Simulation summary

- β-Si$_3$N$_4$ [P6$_3$/m], Bi substituting for Si, net spin 1 μB at charge -2 and 0 μB at charge -3: HSE (remark: it has rearranged away from the named sites; one vibration describes it poorly; such barriers missed their lab check, and real ones can be far lower) classical electron-capture energy barrier from the crossing of the configuration-coordinate curves, initial charge -2 0.05 eV, Marcus barrier for electron capture in charge state -2 0.06 eV